Simulation summary

r2SCAN meta-GGA run on monoclinic NaWF₄ (sodium tungsten fluoride) [C2/c] finished: E_form = -2.61 eV/atom
GGA-PBE run on cubic NaB₆ (sodium boride) [Pm-3m] finished: K0 = 134 GPa
GGA-PBE run on hexagonal NaSnAs (sodium tin arsenide) [P6₃mc] finished: density ρ = 4.25 g/cm³, cohesive energy = 2.74 eV/atom
r2SCAN meta-GGA run on CoZn2As [P42/mnm] finished: largest atom-resolved magnetic moment = 0.92 μB, μ0M = 0.18 T, spin polarization ratio at the Fermi energy (absolute value) = 50 %, magnetic energy difference ΔE = E_other − EFM (lowest-energy other order) = 24 meV per magnetic atom